Calculated properties

Compound, Space group, Theory, Formation energy per atom [eV atom⁻¹]
V8O6(OH)10S, P-1, r2SCAN, -1.89